Task: estimate the PET-MAD, by classical dynamics result for Na2ZnGeO4 in Pc (element: Na, temperature: 600, vacancies: 2).
Answer: log10 of Na's ionic conductivity (or its upper limit) at 600 K with 2% of its sites empty, in dynamics under a universal potential -1.73 S/cm and activation energy of Na's diffusion with 2% of its sites empty, in dynamics under a universal potential 0.24 eV